Computed values

Calculations on AlZn5Y2 [Cmcm] with r2SCAN yield a R at λ = 450 nm of 46 %, a R at λ = 550 nm of 51 %, a R at λ = 633 nm of 56 % and a R at λ = 650 nm of 58 %. Calculations on Ga4Sc2La3 [C2/m] with r2SCAN yield a R at λ = 450 nm of 50 %, a R at λ = 550 nm of 53 %, a R at λ = 633 nm of 53 % and a R at λ = 650 nm of 53 %.